DFT results

Compound & Symmetry & System & Method & Remark & Result \\
\hline
Sc2PdCu2 & I4/mmm & (101) surface, 9.6 Å film & LDA & - & density of states within about 0.2 eV of the Fermi energy 0.693 states/eV per atom \\
Ge5Te6 & C2/m & - & PBEsol & - & formation energy per atom -0.06 eV per atom \\
Au₅Cu₃Sn₈ & P-3m1, #164 & neutral interstitial boron, 48-atom supercell, referenced to the pure elements & PBEsol & doubtful & E_f 2.93 eV \\
LuAg₄ (1 0 1) surface & I4/m, #87 & slab thickness = 10.5 Å & r2SCAN+SOC & doubtful & density of states within about 0.2 eV of the Fermi energy 0.452 states/eV per atom \\
ZrNi₂Ga & - & film, in (110) orientation,, ~8 Å thick & PBEsol & - & density of states within about 0.2 eV of the Fermi energy 0.611 states/eV per atom \\
K₂TlBr₃ (0 1 0) surface & Immm, #71 & slab thickness = 16.3 Å & PET-OMat-S (machine-learned potential) & - & surface energy per unit area 0.08 J m-2 \\
Ge₂Sb₄Se₃Te₅ & Cm, #8 & arsenic-on-selenium substitution (next to 3 Sb), 1 out of 9 & rVV10 & - & ΔE_sub 0.57 eV \\
Hf6IrSb2 & P31m & Bi substituting for Sb, 1 in 6 & PBEsol & - & ΔE_sub 1.02 eV \\